With RPBE, we obtain for Ti diffusion along the (11-23)[1-100] symmetric tilt grain boundary in hcp Ru (remark: the same calculation in r2SCAN missed its lab check) a diffusion barrier of the Ti_RuV_Ru pair along [1-100] of 1.26 eV, a diffusion barrier of the Ti_RuV_Ru pair along [11-2-2] of 1.55 eV and an Em(Ti_i) along [1-100], interstitial or interstitialcy of 0.83 eV.